DFT results

compound & space group & case & functional & remark & midgap formation energy [eV] & most stable charge state with the Fermi level at midgap [e] & formation energy (charge +1, Fermi level at VBM) [eV] & formation energy (charge -1, Fermi level at VBM) [eV] \\
\hline
zincblende InP & F$\bar{4}$3m & hydrogen at an interstitial site, with the pure elements as reservoirs & DFT-HSE06 & not checked against measurements & 0.89 & 1 & 0.18 & 2.77 \\